First-principles data

* niobium chromium ruthenium nitride Nb2CrRuN2 (#99): DFT (PBEsol) DOS within ~0.2 eV of EF 0.749 states/eV per atom, shear modulus (VRH average) 157.3 GPa, modulus of elasticity (Hill average) 403.6 GPa, elastic stiffness constant C11 520.5 GPa, elastic stiffness constant C12 280.7 GPa, elastic stiffness constant C13 164.3 GPa
* NbMo2Se6, sheet: DFT (r2SCAN) ionization potential (IP) 5.6 eV
* Sc-Hf-Rh-Co compound ScHfRhCo (#216), (110)-oriented surface, 6.7 Å slab: hybrid DFT (HSE06) vacuum work function 4.1 eV
* Ge2PtS2Te2 (#12): r²SCAN+D3(BJ) average volume per atom 24 Å³ per atom
* strontium bismuth oxide SrBi2O6 (#193), (10-11)-oriented surface, 8.8 Å slab: PET-OMat-S (machine-learned potential) surface energy σ 0.9 J/m²
* magnesium nickel boride Mg2Ni3B (#166), neutral magnesium-on-nickel antisite, 24-atom host supercell, chemical potentials taken from the elemental phases: PET-OMat-S (machine-learned potential) formation enthalpy 1.6 eV
* Zr-Zn compound ZrZn3 (#221), neutral zinc vacancy, 32-atom cell, Zr-rich growth conditions: DFT-LDA (remark: doubtful: it includes the strain energy of another functional's geometry) formation enthalpy 1.4 eV
* Mn2FeGaC (P2/m): HSEsol DOS within ~0.4 eV of EF 0.248 states/eV per atom, spin polarisation in the vicinity of the Fermi level -4.19 %, largest atomic spin magnetic moment 3.383 μ_B